| formula | symmetry | case | method | nearest-neighbor Mg-N distance (charge state +1) [Å] | Δr(Mg) from the lattice site, q = +1 [Å] |
|---|---|---|---|---|---|
| ordered In$_{0.125}$Al$_{0.875}$N | Cm | indium-site magnesium, ordered alloy | DD-RSH-CAM | 1.97 | 0.04 |